Calculated properties

MoWS₄ in Pmma, No. 51, two-dimensional structure, 1 monolayer; LDA; ionization potential 6.06 eV
tetragonal gamma-AlLiO₂, (001) facet, 9.4 Å thick; PBEsol; ionization potential 6.36 eV
BiSbSe2Te in R3m, sheet, 3 layers; PBEsol+D3 (remark: doubtful); ionization potential 5.06 eV
trigonal Te in P3121, (10-11) surface, 9.5 Å film; PBE; ionization potential 4.48 eV [measured: Te (P3121): ionisation energy 4.9 eV (photoemission threshold)]
AlGa₃InP₅ in R3m, No. 160, (112̄0) facet, 5.9 Å thick; HSE06; ionization potential 5.89 eV
InScSe₃ in P3m1, No. 156, two-dimensional structure, 1 monolayer; optB88-vdW (remark: doubtful); ionization potential 4.97 eV
InGaSb2 in P3m1, (11-20) surface, 4.5 Å film; PBEsol; ionization potential 5.12 eV
AlScO₃ in C2/m, No. 12, (100) facet, 10.6 Å thick; LDA; ionization potential 7.67 eV
TlAgSe in Pnma, No. 62, (010) facet, 11.5 Å thick; PBEsol; ionization potential 4.73 eV
GeSb₂Se₂Te₂ in R3̄m, No. 166, (101̄1) facet, 10.6 Å thick; r2SCAN; ionization potential 4.60 eV
Sb₂STe₂ in C2/m, No. 12, two-dimensional structure, 1 monolayer; r²SCAN+D3(BJ); ionization potential 5.24 eV
PbCdSSe in R3m, No. 160, (112̄0) facet, 4.1 Å thick; PBEsol; ionization potential 5.13 eV